DFT results

| compound | symmetry | system | theory | remark | result |
|---|---|---|---|---|---|
| C on B's site beside P on N's site in free-standing monolayer h-BN | - | - | HSE06 | depends on the cell's size; not checked against measurements | formation energy when neutral (from graphite, black P, α-B and N2 gas) 7.42 eV |
| gaseous GaFI2 | - | name: fluorodiiodogallium | CCSD(T)//ωB97X-D3(BJ) | not checked against measurements | adiabatic ionisation potential (AIP) 9.91 eV; adiabatic electron affinity 1.98 eV |
| the gas-phase ion-pair formation e⁻ + MoO2MeCl → Mo(O)MeCl⁺ + O⁻ + e⁻ | - | - | B2GP-PLYP-D3(BJ)//ωB97X-D3(BJ) | not checked against measurements | thermochemical threshold at 0 K 13.57 eV |
| Si(111), with one H on each top Si atom | - | etch step (*Si)SiH2Cl + HCl(g) → *SiH + SiH2Cl2(g) (HCl breaking the last Si-Si back bond), 1.15 nm² cell | transition-state theory on RPBE//r2SCAN+rVV10 | r2SCAN+rVV10 missed its lab check on barriers | log10 of the rate of passage through the TS in s⁻¹ per free site from the gas-phase reactant at 1 Torr and 25 °C -26.1; log10 of the rate of passage through the TS in s⁻¹ per free site from the gas-phase reactant at 1 Torr and 250 °C -13.9; log10 of the rate of passage through the TS in s⁻¹ per free site from the gas-phase reactant at 1 Torr and 600 °C -7.3 |
| fluorite-type NiSi$_{2}$(111) (Si termination) annealed after random deposition of 8.0 hydrogen atoms per nm² | - | mean of 2 samples, cut with its top layer 0.78 Å above the next (Ni) layer, 151 Å² surface cell | r2SCAN | - | mean Ni-H bond length at the interface with the substrate, added-atom bonds only 1.52 Å; mean Si-H bond length at the interface with the substrate, added-atom bonds only 1.52 Å |
| bare W(110) vs. a-SiO$_{2}$ (4.1 OH/nm²) | - | initial uptake of (cyclopentadienyl)tris(dimethylamido)hafnium after the inhibitor trimethoxy(phenyl)silane (100 Pa; a layer with a one-molecule gap in each cell wherever it stays), precursor at 10 Pa | transition-state theory on optB88-vdW//r2SCAN+rVV10 (no better than guessing on published processes) | r2SCAN+rVV10 missed its lab check on sticking probabilities; first steps on ideal surfaces, not a film's selectivity; one patch of a glass that a learned potential made; the slab has a lower form; this approach missed its lab check on selectivity; uptake on W(110) may be too high | decadic logarithm of the uptake rate ratio r(W(110))/r(SiO$_{2}$) at 150 °C 0.0; decadic logarithm of the uptake rate ratio r(W(110))/r(SiO$_{2}$) at 250 °C -0.4; decadic logarithm of the uptake rate ratio r(W(110))/r(SiO$_{2}$) at 350 °C -1.9 |
| amorphous Si3N4 with 4.3 NH2 and 4.3 NH per nm² | - | reaction N-H* + HfCp(NMe2)3 → N-Hf(C5H5)(NMe2)2* + HNMe2 (HfCp(NMe2)3 = (cyclopentadienyl)tris(dimethylamido)hafnium) at a full inhibitor layer of butanoic acid (bound by nPrCOOH + NH2* → C4H7O2* + NH3; 4.3 per nm²), less one molecule per cell,, 1.16 nm² cell, gas at 10 Pa | transition-state theory on r2SCAN+rVV10 | not checked against measurements; a higher saddle may lie on the way; an unconfirmed saddle; its edge-sharing tetrahedra may be unusually reactive; one patch of a glass that a learned potential made; the slab has a lower form; with estimated vibrations | log10 of the forward prefactor in s⁻¹ at 250 °C, with the adsorbed state as the initial state 11.0 |
| the gas-phase reaction GaH2(OEt) → GaH2(OH) + C2H4 | - | - | r2SCAN-D4//PBE0-D3(BJ) | not checked against measurements | ΔH‡ (298 K), one step 244.1 kJ mol⁻¹ |
| amorphous InGaZnO4 (cooled at 270 K/ps) | - | O atom (bonded to 1 In, 1 Ga and 2 Zn at 1.85 to 2.14 Å), defect-free, quenched sample 2 | r2SCAN with semicore states | such values missed their lab check; a learned potential made the glass | ¹⁷O quadrupole coupling C_Q (eQV_zz/h) -3.64 MHz |
| GaN(0001) covered by 3/4 ML NH$_{2}$ + 1/4 ML NH$_{3}$ at Ga atop sites | - | band of the rock of NH3 bonded to Ga (mixed with the rock of NH2 bonded to Ga; wag of NH2 bonded to Ga; the lower in wavenumber of 2 such; 5 modes per cell), 1.0 nm² cell | PBEsol | the slab has an unscreened polarization field | intensity-weighted band centre (harmonic) 896 cm-1 |
| amorphous oxide of Ga and Zn in the atomic ratio 1:5 | - | O atom (neighbours Zn at 1.91 Å (which has 3 O), Zn at 1.94 Å (3 O), Zn at 1.95 Å (5 O), Zn at 1.95 Å (4 O); 2.49 Å from the defect) at an O vacancy holding one H (charge -1; as H on metal; the missing O was bonded to 4 Zn; nearest metals Zn at 1.4 Å, Zn at 1.6 Å, Zn at 1.8 Å, Zn at 2.2 Å and Zn at 3.6 Å) | r2SCAN | such values missed their lab check; a learned potential made the glass; metals trap two of the electrons, and in HSE06 such forms are almost never as stable as charge +1; the sign means little, as η is near 1 | ¹⁷O quadrupole coupling C_Q (eQV_zz/h) -1.11 MHz; EFG tensor asymmetry 0.79 |
| aqueous conversion of [La(C4H4O6)(H2O)7]⁺ (capped square antiprismatic, singlet, ligand bound by 2 carboxyl O, protonated at alcohol O ×2) to [La(C4H4O6)(H2O)6]⁺ (dodecahedral, singlet, ligand bound by 2 carboxyl O, protonated at alcohol O ×2) | - | balanced by liquid water; ligand, in any protonation state: L-tartrate | LC-ωPBE-D3(BJ)/SMD//B3LYP-D4 with no outer waters | not checked against measurements | standard ΔG at 25 °C -11.3 kJ mol⁻¹ |
| monoclinic HfO2 | P21/c | interstitial Hf, net spin 1 μB at charge +3 and 0 μB at charge +2 | r2SCAN | the host also self-traps holes; such barriers missed their lab check, and real ones can be far lower | classical hole-capture energy barrier from the crossing of the configuration-coordinate curves, initial charge +2 2.07 eV; ΔE$_{b}$ for h⁺ capture (Marcus), initial charge state +2 1.90 eV |
| HfSiO$_{4}$ | I4$_{1}$/amd | B replacing Si, charge +1, spin 1, about C2v symmetry, nucleus: Si with 4 O at 1.62 to 1.63 Å, 3.53 Å from the atom with the most spin, mean of 2 alike | HSE06 | a lower, rearranged state exists; the isotropic part lacks core polarization | ²⁹Si A-tensor principal component of least magnitude 0.10 MHz; intermediate-magnitude principal value of the ²⁹Si hyperfine tensor 0.86 MHz; largest-magnitude principal component of A(²⁹Si) 0.94 MHz |
| amorphous SiO2 with one OH group to six Si (modelled as Si36O75H6) | - | one Ne atom, at one cell's lowest site, centred 3.01 Å from the nearest atom of the undisturbed glass, closest contact Ne to H 3.01 Å | r2SCAN on r2SCAN+rVV10 geometries | not checked against measurements; the glass is a bond-switching model | energy of solution from the gas phase (negative if energetically favourable) -0.07 eV |
| CH$_{2}$-bridged OSG (SiCOH) with CH$_{2}$ at 25% of the bridging sites (modeled as Si$_{32}$C$_{16}$O$_{48}$H$_{32}$) | - | one Ar atom, at one cell's lowest site, centred 2.75 Å from the nearest atom of the undisturbed glass, closest contact Ar to H 2.84 Å, at rest | r2SCAN+rVV10 | the glass is a bond-switching model | largest harmonic wavenumber of the guest species with the host immobilized 60 cm-1; 2nd highest harmonic frequency from the guest-only partial Hessian 50 cm-1; ω$_{harm}$ of the guest (3rd highest mode, fixed host) 20 cm-1 |
| amorphous Al$_{2}$O$_{3}$ surface with an OH density of 7.2 nm⁻² | - | reaction [C6H6N]* + Mo(CO)6 → [C6H6N]Mo(CO)5* + CO at a full inhibitor layer of aniline (bound by aniline + OH* → C6H6N* + H2O; 4.5 per nm²), less one molecule per cell,, 1.11 nm² cell | optB88-vdW//r2SCAN+rVV10 | not checked against measurements; one patch of a glass that a learned potential made; the slab has a lower form | E$_{TS}$ − E(separated reactants) 1.03 eV; activation energy from the adsorbed state 1.65 eV; ΔE$_{rxn}$ (separated reactants → adsorbed products) 0.40 eV; reaction energy from the separated reactants to the separated products 0.41 eV |
| the gas-phase dissociation PPhCl2 → PPhCl + Cl | - | - | PBE0-D3(BJ)//ωB97X-D3(BJ) | not checked against measurements | 0 K bond dissociation energy 3.23 eV |
| ligand redistribution SiHCl$_{3}$(g) + SiH(CH$_{3}$)$_{3}$(g) → SiH$_{2}$Cl$_{2}$(g) + SiCl(CH$_{3}$)$_{3}$(g) | - | - | ωB97M-V//ωB97X-D3(BJ) | not checked against measurements | ΔH of reaction at 298 K -21.1 kJ mol⁻¹; ΔG$_{rxn}$ (100 °C, 1 bar) -22.5 kJ mol⁻¹; ΔG$_{rxn}$ (200 °C, 1 bar) -22.9 kJ mol⁻¹; ΔG$_{rxn}$ (300 °C, 1 bar) -23.3 kJ mol⁻¹; ΔG$_{rxn}$ (400 °C, 1 bar) -23.7 kJ mol⁻¹ |
| polar orthorhombic (Pca21) Hf0.5Zr0.5O2 | - | (111) film at -3% biaxial strain, one quasi-random Hf16Zr16O64 cell, uniform polarization reversal with the polar and spacer layers swapping roles | r2SCAN+rVV10 | - | cell volume per cation at the saddle point 33.10 Å³; calculated band gap (at the transition state) 4.7 eV |
| the second transition state in the aqueous cleavage of the Si-O bond of Si(OH)3-OSi(OH)3 (a cluster model of SiO2) by water (helped by H2PO4⁻) | - | 3 further explicit waters, etchant at 1 mol/L, associative path; at this point: Si-O breaks and H transfer | B3LYP-D4/C-PCM | - | Si–O distance to the leaving group 1.892 Å; magnitude of the unstable-mode frequency 641 cm-1 |
| Pbcn HfO$_{2}$ with Sn on 6.25% of cation sites and uncompensated O vacancies on 1.56% of O sites | - | stress-free, one quasi-random Hf30Sn2O63 cell | r2SCAN+rVV10 | - | Bader charge of Sn (average) 2.04 e; Bader charge of Hf (average) 2.73 e; Bader charge of O (average) -1.37 e |
| gaseous OF2 | - | name: oxygen difluoride | ωB97M-V without VV10//ωB97X-D3(BJ) | not checked against measurements | mean electronic polarisability at zero frequency 2.10 Å³ |
| Al-substituted β-Ga$_{2}$O$_{3}$ (C2/m, Al on Ga sites, Al/(Al+Ga) = 4.17 at.%, 1.6×10²¹ cm⁻³) | - | periodic array of neutral dopants, site beside 6 O, at the undoped r2SCAN lattice, site symmetry m | r2SCAN | not checked against measurements; another form is close in energy, and other methods may prefer it | lattice strain along a if the cell were freed -0.204 %; lattice strain along b if the cell were freed -0.226 %; lattice strain normal to a and b if the cell were freed -0.145 %; dopant-induced linear strain normalized to dopant density -1.21 Å³; calculated lattice-strain contribution to the doping-induced band gap change 0.045 eV |
| Nb | Im-3m | P substitutional | r2SCAN | not checked against measurements | formation energy relative to the most stable P site 0.00 eV |
| the aqueous equilibrium [Ga(HO2)(H2O)5]²⁺ ⇌ [Ga(HO2)(OH)(H2O)4]⁺ + H⁺ | - | ligand, in any protonation state: peroxide | ωB97M-V/SMD//B3LYP-D4 with no outer waters and a literature proton hydration energy | this method missed its lab check; the method's mean absolute error on like measurements is 4.1 log units | pKa value at 25 °C -2.0; standard molar Gibbs energy of reaction at 25 °C -11.2 kJ mol⁻¹ |
| (La + W)-doped rutile TiO$_{2}$ (8-f.u. cell, Ti sites substituted with 2 La and 1 W) | - | lowest arrangement found, stress-free, space group P1, the ideal rutile cell's axes a ≤ b | PBEsol on r2SCAN+rVV10 geometries | not checked against measurements; the rutile cell is partly reconstructed | mean Z*$_{aa}$(W) 6.40 e; average Born effective charge of W along the b axis 6.58 e; site-averaged BEC of W along c 7.78 e; mean Z*$_{aa}$(O) -2.49 e; average Born effective charge of O along the b axis -2.44 e; site-averaged BEC of O along c -2.67 e |
| zinc-blende BP | F-43m | As on B's site, charge +1, 1 unpaired electron, no free-carrier scattering, 1e20 defects/cm³ | PBEsol (partly with r2SCAN force constants) + T-matrix and Boltzmann transport | the same calculation in r2SCAN missed its lab check on dopants that give free carriers; leaves out scattering by the defect's spin or reorientation; from a small supercell, whose images affect the defect strongly | average phonon-defect scattering rate at 1.5 THz due to force-constant changes only 0.096 ns⁻¹; average phonon-defect scattering rate at 2 THz due to force-constant changes only 0.33 ns⁻¹; average phonon-defect scattering rate at 3 THz due to force-constant changes only 2.3 ns⁻¹; average phonon-defect scattering rate at 4 THz due to force-constant changes only 14 ns⁻¹; average phonon-defect scattering rate at 6 THz due to force-constant changes only 150 ns⁻¹; average phonon-defect scattering rate at 8 THz due to force-constant changes only 96 ns⁻¹ |
| amorphous Ga2O3 | - | O atom (bonded to 3 Ga; 3.26 Å from the defect) at interstitial H (charge -1; as H on metal; nearest metals Ga at 1.5 Å, Ga at 3.0 Å, Ga at 3.1 Å, Ga at 3.1 Å and Ga at 3.2 Å) | HSE06 on r2SCAN geometries | such values missed their lab check; a learned potential made the glass; usually not the lowest form at this charge | ¹⁷O quadrupole coupling C_Q (eQV_zz/h) 5.61 MHz |
| SiO$_{2}$ on Si$_{0.75}$Ge$_{0.25}$(001) pseudomorphic to Si | - | Si dangling bond (backed by two Si and one Ge, a model of the Pb1 centre) near the interface, 1.0 Å into the Si0.75Ge0.25 from interface 1, total charge 0, reaction: Si-H → bare Si + H in a nearby bond | r2SCAN + harmonic transition-state theory | one path at one site in one model; only H's modes are counted; no tunnelling; the same calculation in HSE06 missed its lab check | forward-rate isotope ratio, H over D, at T = 125 °C 1.9; forward-rate isotope ratio, H over D, at T = 400 °C 1.6; deuterium kinetic isotope effect (k$_{H}$/k$_{D}$) for the backward reaction at 125 °C 1.8; deuterium kinetic isotope effect (k$_{H}$/k$_{D}$) for the backward reaction at 400 °C 1.6 |
| H-covered Si(001)-2×1, with one P atom just under the site | - | reaction Si3H8(g) + H* → SiH3* + Si2H6(g) (exchange with a surface group; the molecule's Si atom gives one of its own H atoms to the leaving group, and takes the surface's) at a surface Si atom, 2.36 nm² cell | transition-state theory on rev-vdW-DF2//r2SCAN+rVV10 | not checked against measurements; its electronic state is in doubt; other bonds change too | log rate (base 10, s⁻¹ per free site) with the gas at 1 Torr as the initial state, at 400 °C -6.3; log rate (base 10, s⁻¹ per free site) with the gas at 1 Torr as the initial state, at 600 °C -4.2; log rate (base 10, s⁻¹ per free site) with the gas at 1 Torr as the initial state, at 800 °C -2.9; log rate (base 10, s⁻¹ per free site) with the gas at 1 Torr as the initial state, at 1000 °C -2.0; log10(k/s⁻¹) from the adsorbed state at 400 °C 2.9; log10(k/s⁻¹) from the adsorbed state at 600 °C 5.5 |
| Ti$_{3}$Al | P6$_{3}$/mmc | disorder due to antisite defects, long-range order parameter 0.00, where 1 is ordered and 0 random | PBEsol | - | d$_{min}$(Al–Al) 2.74 Å; d$_{min}$(Al–Ti) 2.73 Å; d$_{min}$(Ti–Ti) 2.71 Å |